MgO, Na–N defect pair (NaMg–NO), charge -1, spin 1/2, about C4v symmetry, nucleus: Mg with 5 O at 2.05 to 2.11 Å and 1 N at 2.10 Å, 2.1 Å from the atom with the most spin
functional: HSE06 hybrid DFT
remark: the isotropic part lacks core polarization
A_iso(²⁵Mg): -12.9 MHz
²⁵Mg axial hyperfine parameter b (A∥ = a + 2b): -2.67 MHz